Simulation summary

When monoclinic ordered TiSi1.25Ge0.75 (space group Cm) is calculated with PBEsol, the formation enthalpy is -0.60 eV atom⁻¹.
When orthorhombic TaSnSi6C4Ge4 (space group Amm2) is calculated with rSCAN (remark: doubtful: it includes the strain energy of another functional's geometry), the formation enthalpy is 0.33 eV atom⁻¹.
We ran OFR2 on U2CoPtSn (space group Pmc21) (remark: doubtful: it includes the strain energy of another functional's geometry) and found that its formation enthalpy is -0.36 eV atom⁻¹.
We ran r²SCAN on Sr3V2O8 (space group C2/m) and found that its formation enthalpy is -3.16 eV atom⁻¹.
When YOI (space group P4/nmm) is calculated with rVV10, the formation enthalpy is -3.03 eV atom⁻¹.
When monoclinic Rh4CuNiAl6 (space group C2/m) is calculated with SOGGA11, the formation enthalpy is -0.85 eV atom⁻¹.
When tetragonal RbBaCl3 (space group P4/mbm) is calculated with BEEF-vdW (remark: doubtful: it includes the strain energy of another functional's geometry), the formation enthalpy is -2.46 eV atom⁻¹.
We ran PBEsol on hexagonal YNi2Ga (space group P6_3/mmc) and found that its formation enthalpy is -0.58 eV atom⁻¹.